DFT results

crystal & symmetry & functional & result \\
\hline
Ag$_2$MnSO$_6$ & R3, #146 & PBE0-1/3 & largest spin moment on one atom 3.024 μB; median energy of the optical transitions 9.208 eV \\
NaMnAsO$_4$ & I$\bar{4}$, #82 & MVS & largest spin moment on one atom 4.466 μB \\